unterminated rutile SnO₂(110), recoil ejection of Sn from the surface, kick along the outward normal to the Sn atom, which has 5 Sn-O bonds to the surface and lies 1.59 Å below the highest atom, 1.29 nm² cell at 0 K
functional: r2SCAN
pre-kick mean Sn-O bond length to the surface: 2.04 Å
Bader charge on the kicked Sn atom before the kick: 2.48 e
average QTAIM charge of the O atoms directly bonded to it before the impulse: -1.25 e